Calculated properties

Compound; Theory; Remark; Rh-C distance in the transition state (breaking bond) [Å]; Magnitude of the transition state's imaginary frequency (rigid slab) [cm-1]; Net Bader charge on the adsorbate in the transition state [e]; Zero-point correction to the forward barrier [eV]
the reaction Rh(C2H4)* → Rh* + C2H4* on Rh(211); rev-vdW-DF2; the saddle is mainly another motion than the bond's breaking; 3.67; 117; -0.13; -0.06